Task: estimate the r²SCAN+rVV10 + harmonic transition-state theory on rescaled rev-vdW-DF2 geometries and vibrations result for inward diffusion of H at the Rh(110) surface (1.6 H atoms/nm², from its most stable site up to 2.15 Å deep to that 2.15 to 4.3 Å deep, no tunneling).
Answer: log₁₀ rate constant (s⁻¹) at 200 °C 7.7, log₁₀ rate constant (s⁻¹) at 300 °C 8.6 and log₁₀ rate constant (s⁻¹) at 400 °C 9.3

Q: What does optB88-vdW//rev-vdW-DF2 give for an adlayer of atomic Si on Si-terminated MnP-type RhSi(011) (axes b < a < c) (1.58 nm² cell) (remark: not checked against measurements)?
A: The integral formation energy per adsorbate at 16.4 nm⁻², SiH4(g)/H2(g) references is -0.13 eV and the integral formation energy per adsorbate at 17.7 nm⁻², SiH4(g)/H2(g) references is -0.07 eV.

Q: What does HSE06 ΔSCF give for an O atom (bonded to 2 Al at 1.69 to 1.72 Å with an angle of 122°; 3.7 Å into the amorphous Al2O3 from the interface) in a stack of Al2O3/As-terminated GaAs(001) (remark: atoms' shifts narrowly missed their lab check; one small model of the interface)?
A: The O 1s chemical shift from the average binding energy in the bulk-like region of the amorphous Al2O3 is -1.76 eV.

Q: What does PBE0-D3(BJ)//ωB97X-D3(BJ) give for gaseous PdCpF (name: (cyclopentadienyl)fluoropalladium) (remark: not checked against measurements)?
A: The anion vertical detachment energy is 2.46 eV.

Q: What does r²SCAN+rVV10 give for a shorted metal-ferroelectric-metal structure of Pca2_1 Hf0.5Zr0.5O2(001) with Hf-terminated HfN(111) as top and bottom electrodes (8 cation planes thick, ordered alloy, rock-salt HfN strained to fit the film, abrupt single-domain model, polarization counted from cubic fluorite, at the interface that the polarization points away from) (remark: not checked against measurements; the electrode is strained by up to 5.3%; the film became distorted at an interface)?
A: The N_contacts/A for Zr(film)–Hf(electrode) is 11.4 per nm², the minimum Zr(film)–Hf(electrode) interatomic distance d_min is 3.09 Å and the average length of interfacial contacts between Zr atoms of the film and Hf atoms of the electrode is 3.46 Å.

Task: estimate the r²SCAN+rVV10 result for an unsupported (101) nanosheet comprising 8 cationic layers of orthorhombic Pca21-ZrO2 (P ∥ c, 2 × (O → 2 F) per face, 37 Å² cell) (remark: not checked against measurements; it may have no barrier to the lower form; only metastable).
Answer: average bond length d_avg in cation layer 7 counted from the face on the positive side of the polarization 2.146 Å and average bond length d_avg in cation layer 8 counted from the face on the positive side of the polarization 2.053 Å

Task: estimate the PBEsol (partly with r²SCAN force constants) + T-matrix and Boltzmann transport result for Cl on N's site in wurtzite AlN [P63mc] (neutral, Cl relaxed off the site, 1e20 defects/cm³, averaged over directions) (remark: the same calculation in r2SCAN missed its lab check; the change in the bonds probably reaches beyond the atoms calculated).
Answer: relative decrease in lattice thermal conductivity κL at room temperature 73 % and Δ(1/κ) at room temperature 8.7 m K/kW

Q: What does hybrid DFT (HSE06) give for carbon replacing oxygen adjacent to a fluorine interstitial in monoclinic HfO2 (charge 0, spin 1/2, on the O site with 3 Hf at a mean 2.08 Å, about C1 symmetry, nucleus: O with 1 C at 1.44 Å and 3 Hf at 2.11 to 2.21 Å, 1.44 Å from the atom with the most spin) (remark: a lower, rearranged state exists)?
A: The spin-up minus spin-down p occupation in the atom's PAW sphere is 0.074 electrons.

Q: What does RPBE give for the asymmetric 33.6° grain boundary (-2 -13 5)/(-3 -3 2) (Σ33) in fcc Cu (remark: not checked against measurements)?
A: The specific grain boundary energy is 0.88 J/m².

Task: estimate the HSE06-D3//r²SCAN+rVV10 result for (2,4-dimethylpentadienyl)(ethylcyclopentadienyl)ruthenium adsorbed on hydroxylated α-Al2O3(0001), with 15.3 bridging OH per nm² (coverage 0.73 per nm², intact) (remark: not checked against measurements).
Answer: adsorption energy (negative if bound) -1.17 eV

Task: estimate the r²SCAN+rVV10 result for rock salt Ga0.75Sc0.25N with Al on 33.3% of the cation sites (stress-free, one quasi-random Ga20Al16Sc12N48 cell).
Answer: effective coordination number (ECN) of N 5.8 and average bond distance of N to its bonded neighbors 2.110 Å

Q: What does RPBE//rev-vdW-DF2 give for NH3 adsorbed on Mo(110) precovered with 3.6 Br per nm² (1.12 nm² cell) (remark: the same calculation in rev-vdW-DF2 missed its lab check on clean surfaces)?
A: The adsorption energy E_ads (negative = bound) is -0.54 eV and the change in adsorption energy relative to the clean surface (positive = weaker binding) is 0.12 eV.